{"compound": "rhombohedral Sb", "space_group": "R-3m, no. 166", "system": "(0001) surface, 7.4 Å slab", "method": "DFT-PBE", "remark": "doubtful: it includes the strain energy of another functional's geometry", "surface energy [J/m²]": 0.11}
{"compound": "AgAl", "space_group": "P-6m2", "system": "(11-20) surface, 10.2 Å film", "method": "MS2", "theoretical band gap [eV]": 0.00}